r²SCAN run on monoclinic KAgCuF6 (No. 15) finished: formation energy per atom = -1.90 eV atom⁻¹
GGA-PBE run on CsBaVSe4 (P21/m) finished: formation energy per atom = -1.29 eV atom⁻¹
r²SCAN run on monoclinic Y2O2(SO4) (No. 15) finished: formation energy per atom = -2.95 eV atom⁻¹
r2SCAN+U run on cubic Mn2SiO4 (No. 227) finished: formation energy per atom = -2.46 eV atom⁻¹; vs observed: Mn2SiO4 (tephroite, Pnma): formation enthalpy -1734 kJ/mol (298 K)